Calculated properties

When a Sb2Te2Se/tin disulfide van der Waals heterostructure is calculated with r²SCAN+rVV10, the areal binding energy is 13.6 meV Å⁻², the d_int is 3.50 Å and the interfacial dipole is -0.158 eV.

When gadolinium stannate (110) (Fd-3m) on a calcium chloride (010) (Pnnm) substrate is calculated with r²SCAN+rVV10, the ideal work of separation (W_sep) is 0.728 J/m^2, the shortest nearest-neighbour distance across the interface is 2.19 Å and the interfacial dipole is -1.33 eV.

When HfRu (111) (Pm-3m) on a thallium indium disulfide (0001) (P6_3/mmc) substrate is calculated with r²SCAN+rVV10 (remark: this method failed a lab check: work of separation), the ideal work of separation (W_sep) is 1.44 J/m^2.

We ran r²SCAN+rVV10 with HSE06 band edges on Gd3NbO7 (100) (Cmcm) on silicon (110) (Fd-3m), fit 2 (remark: 4f levels left out) and found that its valence-band edge of Gd3NbO7 above that of Si is -3.19 eV and its conduction-band edge of Gd3NbO7 above that of Si is -0.0487 eV.

When niobium arsenide (103) (I4_1md) on a lanthanum aluminate (11-20) (R-3c) substrate is calculated with r²SCAN+rVV10 (remark: this method failed a lab check: work of separation), the ideal work of separation (W_sep) is 0.871 J/m^2.

We ran r²SCAN+rVV10 on titanium nitride (001) on top of ε-TaN-structured tantalum nitride (11−20) and found that its separation work is 1.43 J/m^2, its work of adhesion W_ad (at most 2γ_metal) is 1.43 J/m^2, its Young–Dupré contact angle is 101 deg and its metal–substrate distance is 2.24 Å.

We ran r²SCAN+rVV10 with HSE06 band edges on strontium peroxide (001) (I4/mmm) covered by SrHg (100) (Pm-3m) (remark: this method failed a lab check: a barrier's change between two metals on one substrate) and found that its barrier height Φ_Bn is 1.35 eV and its barrier height Φ_Bp is 3.36 eV.

When RbNdO2 (10-14) (R-3m) on copper indium sulfide (110) (I-42d) is calculated with r²SCAN+rVV10 with HSE06 band edges (remark: 4f levels left out), the valence-band edge of RbNdO2 above that of CuInS2 is -0.779 eV and the conduction-band edge of RbNdO2 above that of CuInS2 is 2.82 eV.

When P3112 V6C5(0001) on P63/mmc C(0001) is calculated with r²SCAN+rVV10, the ideal work of separation (W_sep) is 0.371 J/m^2, the shortest nearest-neighbour distance across the interface is 2.99 Å and the work function of V6C5 minus that of C is 1.16 eV.

When Al0.75Ga0.25N/In0.125Al0.875N on Al0.875Ga0.125N(10−10) is calculated with HSE06 + SOC, the conduction-band edge of In0.125Al0.875N above that of Al0.75Ga0.25N is -0.370 eV, the calculated energy gap of Al0.75Ga0.25N is 4.96 eV and the calculated energy gap of In0.125Al0.875N is 4.58 eV.

We ran r²SCAN+rVV10 with HSE06 band edges on Ca2AsI (10-14) (R-3m) covered by manganese antimonide (10-10) (P6_3/mmc) (remark: this method failed a lab check: a barrier's change between two metals on one substrate) and found that its barrier height Φ_Bn is 1.14 eV and its barrier height Φ_Bp is 0.964 eV.

When praseodymium oxysulfide (0001) (P-3m1) on a SrGa2Te4 (010) (Cccm) substrate is calculated with r²SCAN+rVV10, the ideal work of separation (W_sep) is 0.431 J/m^2, the shortest nearest-neighbour distance across the interface is 2.39 Å and the interfacial dipole is -0.00885 eV.

We ran r²SCAN+rVV10 with HSE06 band edges on tin(IV) fluoride (001) (I4/mmm) on molybdenum disulfide (0001) (R3m) and found that its valence-band edge of SnF4 above that of MoS2 is -5.68 eV and its conduction-band edge of SnF4 above that of MoS2 is -1.55 eV.

We ran r²SCAN+rVV10 with HSE06 band edges on magnesium oxide (100) (Fm-3m) on indium(I) iodide (010) (Cmcm) and found that its valence-band edge of MgO above that of InI is -1.76 eV and its conduction-band edge of MgO above that of InI is 3.52 eV.

We ran r²SCAN+rVV10 on nickel diantimonide (010) (Pnnm) on an aluminum phosphide (100) (F-43m) substrate, fit 2 and found that its shortest nearest-neighbour distance across the interface is 2.18 Å and its interfacial dipole is -0.639 eV.

We ran r²SCAN+rVV10 with HSE06 band edges on zinc telluride (110) (F-43m) on lithium peroxide (11-20) (P6_3/mmc) and found that its valence-band edge of ZnTe above that of LiO is 2.26 eV and its conduction-band edge of ZnTe above that of LiO is -0.0720 eV.

We ran HSE06 + SOC on the In0.125Al0.3125Ga0.5625As0.5P0.4375Sb0.0625/In0.5Al0.5P heterojunction on GaAs(001) and found that its conduction-band edge of In0.5Al0.5P above that of In0.125Al0.3125Ga0.5625As0.5P0.4375Sb0.0625 is -0.194 eV, its valence-band edge of In0.125Al0.3125Ga0.5625As0.5P0.4375Sb0.0625 above that of In0.5Al0.5P is 0.595 eV and its calculated energy gap of In0.5Al0.5P is 2.20 eV.

We ran r²SCAN+rVV10 with HSE06 band edges on TaRuSb (100) (F-43m) covered by titanium nitride (100) (Fm-3m) (remark: this method failed a lab check: a barrier's change between two metals on one substrate) and found that its barrier height Φ_Bn is 0.541 eV and its barrier height Φ_Bp is 0.706 eV.

We ran r²SCAN+rVV10 with HSE06 band edges on Fm-3m LiI(100) on P4/nmm PrSF(001) (remark: 4f levels left out) and found that its valence-band edge of LiI above that of PrSF is 0.699 eV and its conduction-band edge of LiI above that of PrSF is 3.59 eV.

We ran r²SCAN+rVV10 on gold (111) (Fm-3m) on a barium aluminate (0001) (P6_322) substrate (remark: this method failed a lab check: work of separation) and found that its ideal work of separation (W_sep) is 0.999 J/m^2.

When lead selenide (100) (Fm-3m) on an AlGaAs2 (100) (P-4m2) [zincblende (110)] substrate is calculated with r²SCAN+rVV10, the ideal work of separation (W_sep) is 0.652 J/m^2, the shortest nearest-neighbour distance across the interface is 2.41 Å and the interfacial dipole is -0.641 eV.

We ran r²SCAN+rVV10 on Pnma Pt3Ge2(001) on R-3m GeSb2Te4(0001) and found that its shortest nearest-neighbour distance across the interface is 2.73 Å and its interfacial dipole is 0.460 eV.

We ran DFT-r2SCAN on the titanium monosilicide/germanium (001) contact and found that its areal energy density of the interface is 1.02 J/m^2.

When a molybdenum sulfide selenide/Mo0.75W0.25S2 van der Waals heterostructure is calculated with r²SCAN+rVV10, the areal binding energy is 17.6 meV Å⁻², the d_int is 3.39 Å and the interfacial dipole is 0.0266 eV.